formula  space group  method  result  experiment
zinc-blende InP  F-43m  r²SCAN+rVV10  rigidity modulus 34 GPa; Young's modulus E 88 GPa  shear modulus 33 GPa, Young's modulus 89 GPa
monoclinic Mg$_3$SiPN$_5$  #4  r²SCAN+rVV10  magnetic moment per atom 0.0 μB per atom  -
GaPO4  P-43m  DFT-r2SCAN  bulk modulus K 234 GPa  -
orthorhombic Ga$_2$SiN$_3$  #31  DFT-r2SCAN  E$_{form}$ -0.7 eV per atom  -
Lu2RuO6  C2/c  DFT-HSE06  computed band gap 2.2 eV  -
LaMoO4  P4/nmm  r²SCAN+U  mass density 5.62 g cm⁻³; ΔE vs. competing phases 172 meV/atom  -
triclinic Li$_2$C$_2$O$_4$·6H$_2$O  #2  r²SCAN+rVV10  magnetic moment per atom 0.0 μB per atom  -
monoclinic Ni$_3$NbSe$_5$  #11  r²SCAN+rVV10  mass density 6.62 g cm⁻³; ΔE vs. competing phases 55 meV/atom; atomization energy per atom 4.42 eV per atom; DOS at the Fermi level 0.23 per eV per atom  -